Calculated properties

[PBEsol] CoNi2Cu2Al5 [#99], zinc at the copper position (next to 8 Al, 5 Cu and 1 Ni), 1 in 8: density of states within about 0.4 eV of the Fermi level = 0.368 states/eV per atom, spin polarisation near the Fermi level = 0.80 %, largest spin moment on one atom = 0.439 μB
[HSE06] Mo4SSe2Te5 [Cm], neutral Mo vacancy (site 1 of 4), 24-atom cell: computed widest gap near the Fermi level = 0.201 eV, computed gap between filled and empty levels = 0.201 eV